trigonal Br6Cl2Fe2Sn in P-3, trigonal by r2SCAN+U+rVV10 => 3d orbital population per Fe atom (occupied states) 5.9, centre of gravity of the occupied Fe 3d states with respect to the top of the valence band -5.91 eV, 5s orbital population per Sn atom (occupied states) 1.9, centre of gravity of the occupied Sn 5s states with respect to the top of the valence band -4.87 eV, 5p orbital population per Sn atom (occupied states) 1.4, 4p orbital population per Br atom (occupied states) 5.4
monoclinic Br2La4OsPt in P2/m, monoclinic by r2SCAN+rVV10 => 5d orbital population per La atom (occupied states) 2.0, occupied La 5d band centre relative to E_F -2.42 eV, 4f orbital population per La atom (occupied states) 0.2, occupied La 4f band centre relative to E_F -2.31 eV, 5d orbital population per Os atom (occupied states) 7.1, occupied Os 5d band centre relative to E_F -2.05 eV
monoclinic C12H21F2NO3S in P21, monoclinic by r2SCAN+rVV10 => 2p orbital population per N atom (occupied states) 4.0, centre of gravity of the occupied N 2p states with respect to the top of the valence band -4.56 eV, 3p orbital population per S atom (occupied states) 2.7, centre of gravity of the occupied S 3p states with respect to the top of the valence band -4.47 eV, 2p orbital population per F atom (occupied states) 5.2, centre of gravity of the occupied F 2p states with respect to the top of the valence band -5.54 eV
hexagonal Hf3Rh2Sn3 in P-62m, hexagonal by r²SCAN => 5d orbital population per Hf atom (occupied states) 3.0, occupied Hf 5d band centre relative to E_F -2.97 eV, 4d orbital population per Rh atom (occupied states) 8.3, occupied Rh 4d band centre relative to E_F -3.15 eV, 5s orbital population per Sn atom (occupied states) 1.3, occupied Sn 5s band centre relative to E_F -8.14 eV
tetragonal Al2Cu9Ge in P4/mmm, tetragonal by r²SCAN => 3d orbital population per Cu atom (occupied states) 9.7, occupied Cu 3d band centre relative to E_F -3.53 eV, 3p orbital population per Al atom (occupied states) 2.7, occupied Al 3p band centre relative to E_F -4.16 eV, 4s orbital population per Ge atom (occupied states) 1.6, occupied Ge 4s band centre relative to E_F -9.20 eV
trigonal GaO4RbSi in P31c, trigonal by r²SCAN => 3p orbital population per Si atom (occupied states) 0.9, centre of gravity of the occupied Si 3p states with respect to the top of the valence band -3.63 eV, 2p orbital population per O atom (occupied states) 5.1, centre of gravity of the occupied O 2p states with respect to the top of the valence band -2.10 eV
triclinic C8H11ClCuN2O3S in P-1, triclinic by r2SCAN+rVV10 => 2p orbital population per C atom (occupied states) 2.9, centre of gravity of the occupied C 2p states with respect to the top of the valence band -5.40 eV, 2p orbital population per O atom (occupied states) 4.9, centre of gravity of the occupied O 2p states with respect to the top of the valence band -3.51 eV, 3p orbital population per S atom (occupied states) 1.4, centre of gravity of the occupied S 3p states with respect to the top of the valence band -6.83 eV
LaGd2Mg3Ir3 in Amm2 by r²SCAN => 5d orbital population per La atom (occupied states) 2.4, occupied La 5d band centre relative to E_F -2.61 eV, 4f orbital population per La atom (occupied states) 0.2, occupied La 4f band centre relative to E_F -1.91 eV, 5d orbital population per Gd atom (occupied states) 2.2, occupied Gd 5d band centre relative to E_F -2.58 eV
tetragonal AlNi15Sn4 in P4/mmm, tetragonal by r²SCAN => 3d orbital population per Ni atom (occupied states) 8.9, occupied Ni 3d band centre relative to E_F -1.80 eV, 3p orbital population per Al atom (occupied states) 2.4, occupied Al 3p band centre relative to E_F -4.25 eV, 5s orbital population per Sn atom (occupied states) 1.5, occupied Sn 5s band centre relative to E_F -8.47 eV
tetragonal Al2CrPt9 in P4/mmm, tetragonal by r²SCAN => 3d orbital population per Cr atom (occupied states) 4.9, occupied Cr 3d band centre relative to E_F -1.98 eV, 5d orbital population per Pt atom (occupied states) 8.9, occupied Pt 5d band centre relative to E_F -3.67 eV, 3p orbital population per Al atom (occupied states) 2.1, occupied Al 3p band centre relative to E_F -5.12 eV
monoclinic Cl7Cr2In3 in C2/m, monoclinic by r2SCAN+U+rVV10 => 5s orbital population per In atom (occupied states) 1.9, occupied In 5s band centre relative to E_F -3.76 eV, 5p orbital population per In atom (occupied states) 0.7, 3d orbital population per Cr atom (occupied states) 4.6, occupied Cr 3d band centre relative to E_F -2.73 eV, 3p orbital population per Cl atom (occupied states) 5.5
FeMo2Se4 in P-1 by r²SCAN => 3d orbital population per Fe atom (occupied states) 6.8, centre of gravity of the occupied Fe 3d states with respect to the top of the valence band -1.87 eV, 4d orbital population per Mo atom (occupied states) 5.2, centre of gravity of the occupied Mo 4d states with respect to the top of the valence band -2.92 eV, 4p orbital population per Se atom (occupied states) 4.3, centre of gravity of the occupied Se 4p states with respect to the top of the valence band -3.40 eV
monoclinic Gd4NiO4Se4 in C2/m, monoclinic by r²SCAN => 5d orbital population per Gd atom (occupied states) 1.3, centre of gravity of the occupied Gd 5d states with respect to the top of the valence band -3.83 eV, 4f orbital population per Gd atom (occupied states) 7.1, centre of gravity of the occupied Gd 4f states with respect to the top of the valence band -4.52 eV, 3d orbital population per Ni atom (occupied states) 8.4, centre of gravity of the occupied Ni 3d states with respect to the top of the valence band -2.39 eV
monoclinic FeGa2GeO6 in C2/c, monoclinic by r2SCAN+U => 4s orbital population per Ge atom (occupied states) 0.6, centre of gravity of the occupied Ge 4s states with respect to the top of the valence band -9.69 eV, 4p orbital population per Ge atom (occupied states) 0.9, centre of gravity of the occupied Ge 4p states with respect to the top of the valence band -6.68 eV, 2p orbital population per O atom (occupied states) 5.0, centre of gravity of the occupied O 2p states with respect to the top of the valence band -4.70 eV
C3H2K2O5 in P21/c by r2SCAN+rVV10 => 2p orbital population per O atom (occupied states) 4.8, centre of gravity of the occupied O 2p states with respect to the top of the valence band -2.74 eV
hexagonal Al9LaRh2 in P6/mmm, hexagonal by r²SCAN => 3p orbital population per Al atom (occupied states) 2.1, occupied Al 3p band centre relative to E_F -4.03 eV
tetragonal GaRh4Sc5 in P4/mmm, tetragonal by r²SCAN => 4p orbital population per Ga atom (occupied states) 2.5, occupied Ga 4p band centre relative to E_F -2.60 eV
tetragonal AlMgPd5 in P4/mmm, tetragonal by r²SCAN => 4d orbital population per Pd atom (occupied states) 9.5, occupied Pd 4d band centre relative to E_F -2.53 eV, 3p orbital population per Al atom (occupied states) 1.9, occupied Al 3p band centre relative to E_F -3.33 eV
tetragonal AgCd2GaO4 in I-42m, tetragonal by r²SCAN => 4d orbital population per Ag atom (occupied states) 9.9, occupied Ag 4d band centre relative to E_F -1.92 eV, 4d orbital population per Cd atom (occupied states) 9.9, occupied Cd 4d band centre relative to E_F -7.13 eV, 4s orbital population per Ga atom (occupied states) 0.5, occupied Ga 4s band centre relative to E_F -5.92 eV
orthorhombic AuSr in Pnma, orthorhombic by r²SCAN => 5d orbital population per Au atom (occupied states) 9.9, occupied Au 5d band centre relative to E_F -4.67 eV
monoclinic Ba2In2Zn3 in C2/m, monoclinic by r²SCAN => 5p orbital population per Ba atom (occupied states) 6.0, occupied Ba 5p band centre relative to E_F -14.04 eV, 3d orbital population per Zn atom (occupied states) 10, occupied Zn 3d band centre relative to E_F -7.46 eV, 5s orbital population per In atom (occupied states) 1.6, occupied In 5s band centre relative to E_F -5.23 eV
rhombohedral AsSc8Se3Te4 in R-3m, rhombohedral by r²SCAN => 5s orbital population per Te atom (occupied states) 1.7, occupied Te 5s band centre relative to E_F -12.51 eV, 5p orbital population per Te atom (occupied states) 4.7, occupied Te 5p band centre relative to E_F -4.10 eV, 4p orbital population per Se atom (occupied states) 4.7, occupied Se 4p band centre relative to E_F -5.37 eV
Na6O(PO4)Br in F-43m by r²SCAN => 3p orbital population per P atom (occupied states) 1.1, centre of gravity of the occupied P 3p states with respect to the top of the valence band -5.69 eV, 2p orbital population per O atom (occupied states) 5.2, centre of gravity of the occupied O 2p states with respect to the top of the valence band -2.64 eV, 4p orbital population per Br atom (occupied states) 5.7, centre of gravity of the occupied Br 4p states with respect to the top of the valence band -2.56 eV
triclinic HgI6In2Na2 in P-1, triclinic by r2SCAN+rVV10 => 5d orbital population per Hg atom (occupied states) 9.9, centre of gravity of the occupied Hg 5d states with respect to the top of the valence band -6.23 eV, 5s orbital population per In atom (occupied states) 1.4, centre of gravity of the occupied In 5s states with respect to the top of the valence band -4.55 eV, 5p orbital population per In atom (occupied states) 1.7, 5p orbital population per I atom (occupied states) 5.4
cubic Ir6RhTi in Fm-3m, cubic by r²SCAN => 3d orbital population per Ti atom (occupied states) 2.8, occupied Ti 3d band centre relative to E_F -3.02 eV, 4d orbital population per Rh atom (occupied states) 8.1, occupied Rh 4d band centre relative to E_F -3.70 eV, 5d orbital population per Ir atom (occupied states) 7.9, occupied Ir 5d band centre relative to E_F -3.68 eV
trigonal In2Ni2Sc in P-3m1, trigonal by r²SCAN => 5p orbital population per In atom (occupied states) 2.4, occupied In 5p band centre relative to E_F -3.06 eV
TaO2(OH) in P1 by r²SCAN => 5d orbital population per Ta atom (occupied states) 2.3, centre of gravity of the occupied Ta 5d states with respect to the top of the valence band -3.86 eV, 2p orbital population per O atom (occupied states) 4.9, centre of gravity of the occupied O 2p states with respect to the top of the valence band -2.83 eV, 1s orbital population per H atom (occupied states) 0.3, centre of gravity of the occupied H 1s states with respect to the top of the valence band -6.40 eV
monoclinic KH2PO4 (potassium dihydrogen phosphate) in Cc, monoclinic by r²SCAN => 2p orbital population per O atom (occupied states) 5.1, centre of gravity of the occupied O 2p states with respect to the top of the valence band -2.58 eV
monoclinic Al2InPd8 in C2/m, monoclinic by r²SCAN => 4d orbital population per Pd atom (occupied states) 9.4, occupied Pd 4d band centre relative to E_F -2.94 eV, 5s orbital population per In atom (occupied states) 1.1, occupied In 5s band centre relative to E_F -6.32 eV, 5p orbital population per In atom (occupied states) 2.0, occupied In 5p band centre relative to E_F -3.55 eV
rhombohedral Au4CuLaMg2 in R-3m, rhombohedral by r²SCAN => 5d orbital population per Au atom (occupied states) 9.7, occupied Au 5d band centre relative to E_F -4.98 eV
orthorhombic C10H8Cl2MnN2 in Pban, orthorhombic by r2SCAN+rVV10 => 2p orbital population per C atom (occupied states) 2.6, centre of gravity of the occupied C 2p states with respect to the top of the valence band -5.84 eV, 3p orbital population per Cl atom (occupied states) 5.7, centre of gravity of the occupied Cl 3p states with respect to the top of the valence band -3.03 eV
Sr2AgZn4Si3 in P-4m2 by r²SCAN => 4d orbital population per Ag atom (occupied states) 9.8, occupied Ag 4d band centre relative to E_F -5.19 eV, 3d orbital population per Zn atom (occupied states) 10, occupied Zn 3d band centre relative to E_F -7.68 eV, 3p orbital population per Si atom (occupied states) 4.0, occupied Si 3p band centre relative to E_F -2.75 eV